Task: estimate the hybrid DFT (HSE06) result for interstitial H near the interface of GeO2 on Ge(110) (4.8 Å into the amorphous GeO2 from interface 2, bonded to 1 O at charge +1, bonded to 1 O at charge -1) (remark: one site in one model; the H stays a proton, with its electrons on the stack's own atoms; this method missed its lab check).
Answer: one third of the trace of the 73Ge hyperfine tensor A, atom with the most spin, charge state 0 -867.1 MHz